Simulation summary

Zr6CoGa2 (P-62m, hexagonal) / r2SCAN+SOC / density of electronic states g(E) within roughly 0.4 eV on either side of the Fermi level 1.025 states/eV per atom